Computed values

- Mo substituting for W in amorphous WN, unweighted average over sites: DFT-r2SCAN (remark: not checked against measurements; a learned potential made the glass) E_sub (vs. bulk Mo and bulk W) -0.39 eV
- O loss from adsorbed MoO(NH) to give Mo(NH)* and O* on β-Mo2N(001) with Mo/N termination: r2SCAN+rVV10//rev-vdW-DF2 (remark: this method puts whole depositions too far uphill; the program warned about an electronic state) ΔE of reaction with adsorbates at infinite separation 1.76 eV
- dissociative electron attachment to gas-phase CFBr2I yielding Br⁻ and CFBrI: CCSD(T)//ωB97X-D3(BJ) (remark: not checked against measurements) thermodynamic threshold (T = 0 K) -0.80 eV
- step in which adsorbed MoO2Br2 and adsorbed B react to give adsorbed MoO2Br and adsorbed BBr on Mo(110): harmonic transition-state theory on rev-vdW-DF2 (remark: this method missed its lab check on barriers) log10 of the forward rate constant in site⁻¹ s⁻¹ at 200 °C and unit coverages 1.8, log10 of the forward rate constant in site⁻¹ s⁻¹ at 300 °C and unit coverages 3.7, log10 of the forward rate constant in site⁻¹ s⁻¹ at 400 °C and unit coverages 5.1, log10 kb (s⁻¹ per site, unit coverages) at 300 °C 9.1